First-principles data

According to RPBE, self-diffusion along the boundary of an hcp Ru (11$\bar{2}$3)[1$\bar{1}$00] symmetric tilt bicrystal (remark: the same calculation in r2SCAN missed its lab check) has a formation energy of the Ru vacancy of 1.52 eV and a formation energy of the Ru self-interstitial of 1.60 eV.